Computed values

r²SCAN molecular dynamics run on Si0.5Ge0.5(100)-(2×1), with one H on each dimer atom, then modified (added HCl: 1.6 per nm²), recoil ejection of GeH2 from the surface, kick along the outward normal to the group GeH2 as a whole, which has 1 Ge-Ge and 1 Ge-Si bonds to the surface and whose Ge lies 1.82 Å below the highest atom, 1.22 nm² cell at 0 K, one trajectory after a recoil of 5.786 eV finished: force pulling the GeH2 back (at 13.99 fs) = 2.67 eV/Å, force pulling the GeH2 back (at 29.39 fs) = 3.21 eV/Å, force pulling the GeH2 back (at 49.17 fs) = 2.89 eV/Å, force pulling the GeH2 back (at 76.61 fs) = 1.21 eV/Å, force pulling the GeH2 back (at 117.66 fs) = 0.09 eV/Å, force pulling the GeH2 back (at 166.52 fs) = 0.14 eV/Å